DFT results

(CH3)2NNH2 on (0001)-oriented ruthenium with a preadsorbed MeCp density of 1.9 × 10¹⁴ cm⁻², 1.59 nm² cell
functional: optB88-vdW//rev-vdW-DF2
remark: the same calculation in rev-vdW-DF2 missed its lab check on clean surfaces; the clean surface's cell may differ in width
change in adsorption energy from the clean surface (positive if weaker): 0.49 eV